- TiAl3 (I4/mmm), Ga dissolved, rich limits set by the pure elements or spontaneous vacancies, ignoring other compounds: PBEsol on r2SCAN geometries (remark: the same calculation in r2SCAN missed its lab check; this route is in doubt) Q (V_Al mechanism, equilibrium, Ti-rich, from the most stable site) 2.81 eV, Q (V_Al mechanism, equilibrium, Al-rich, from the most stable site) 3.35 eV
- amorphous In-Zn-O (In:Zn = 2:1) containing one interstitial O2 molecule, charge -1, as a superoxide ion, with O bonded to Zn at 2.33 Å, and O bonded to Zn at 2.00 Å, In at 2.27 Å: r2SCAN (remark: a learned potential made the glass) d_O–O 1.331 Å, highest harmonic vibrational frequency of the defect atoms (host fixed) 1146 1/cm, average net Bader charge on that O -0.41 e
- the reaction CHOH* → COH* + H* on Sc/Si-terminated ScSi(010) (axes c < a < b): harmonic transition-state theory on optB88-vdW//rev-vdW-DF2 (remark: the same calculation in rev-vdW-DF2 missed its lab check on barriers) 200 °C forward rate constant, log10(k/s⁻¹) 4.6, 300 °C forward rate constant, log10(k/s⁻¹) 6.2, 400 °C forward rate constant, log10(k/s⁻¹) 7.3
- the gas-phase ion-pair formation e⁻ + HfCpCl → HfCp⁺ + Cl⁻ + e⁻: B2GP-PLYP-D3(BJ)//ωB97X-D3(BJ) (remark: not checked against measurements; a ground state's spin is unsure) thermochemical threshold at 0 K 7.95 eV
- interstitial Na in amorphous TiN, relaxed from the largest voids, mean over sites: RPBE on r2SCAN geometries (remark: the same calculation in r2SCAN missed its lab check; a learned potential made the glass; the glass settled further at some sites; single hops understate the barrier to diffusion) minimum migration energy for one hop 1.81 eV, insertion energy at the transition state of the easiest hop, with respect to bulk Na 2.96 eV
- the reaction AlHBr2* → AlHBr* + Br* on Mo(110): harmonic transition-state theory on rev-vdW-DF2 (remark: this method missed its lab check on barriers; a bond is so stretched that an adsorbate may be little more than its pieces; the saddle is mainly another motion than the bond's breaking) log10 of the reverse rate constant in s⁻¹ at 300 °C, per site at unit coverages 6.4
- the gas-phase reaction BiH2(OEt) → BiH2(OH) + C2H4: transition-state theory on CCSD(T)//PBE0-D3(BJ) (remark: not checked against measurements) common logarithm of the unimolecular rate coefficient in the high-pressure limit (s⁻¹), 200 °C -14.1, common logarithm of the unimolecular rate coefficient in the high-pressure limit (s⁻¹), 300 °C -9.2, common logarithm of the unimolecular rate coefficient in the high-pressure limit (s⁻¹), 400 °C -5.8
- isolated Co adatom on Cu(100) under 1.5% biaxial compressive strain: r2SCAN+rVV10 d_min(adatom–Cu) at the saddle point of the lowest-energy hopping path 2.30 Å, height above the topmost atom of the clean surface at the saddle point of the lowest-barrier hop 1.84 Å, net Bader charge at the saddle point of the lowest-energy hopping path 0.17 e, abs(μ_spin) on the adatom (Hirshfeld, easiest-hop saddle) 2.18 Bohr magnetons
- the reaction Al(CH3)2ClI* + ScI2* → Al(CH3)ClI* + Sc(CH3)I2* on Al/Sc-terminated Al3Sc(111): harmonic transition-state theory on RPBE//rev-vdW-DF2 (remark: close to its periodic image, so may depend on the cell's size; the barrier may be too low, as DFT didn't follow the whole path; a lower minimum lies just before the saddle; only an estimate, as no saddle converged) lg(kf/s⁻¹) at 200 °C, site-normalised, unit coverages 0.6, lg(kf/s⁻¹) at 300 °C, site-normalised, unit coverages 2.7, lg(kf/s⁻¹) at 400 °C, site-normalised, unit coverages 4.2
- free pair of neutral yttrium and molybdenum atoms, lowest electronic state found, spin-unrestricted: scalar-relativistic r2SCAN net number of unpaired electrons at 0.3 Å 1, net number of unpaired electrons at 0.4 Å 1, net number of unpaired electrons at 0.45 Å 1, net number of unpaired electrons at 0.5 Å 1, net number of unpaired electrons at 0.6 Å 1, net number of unpaired electrons at 0.7 Å 1
- elementary step Al(CH3)F* → AlF* + CH3* on RhAl(110) with mixed Al/Rh termination: harmonic transition-state theory on RPBE//rev-vdW-DF2 200 °C forward rate constant, log10(k/s⁻¹) 4.2, 300 °C forward rate constant, log10(k/s⁻¹) 5.7, 400 °C forward rate constant, log10(k/s⁻¹) 6.7, log10 of the reverse rate constant in s⁻¹ at 300 °C, per site at unit coverages 8.7
- amorphous SiO2 with 4.1 OH/nm², reaction O-H* + HfCp(NMe2)3 → O-Hf(C5H5)(NMe2)2* + HNMe2 (HfCp(NMe2)3 = (cyclopentadienyl)tris(dimethylamido)hafnium) at a full inhibitor layer of bis(dimethylamino)dimethylsilane (bound by SiMe2(NMe2)2 + H* → SiC4H12N* + C2H7N; 2.1 per nm²), 1.45 nm² cell: ωB97M-V//r2SCAN+rVV10 (remark: not checked against measurements; includes a rearrangement of the surface; one patch of a glass that a learned potential made; the slab has a lower form) adsorbed-product state energy with respect to the isolated reactants -1.39 eV, reaction energy including product desorption, relative to the separated reactants -0.82 eV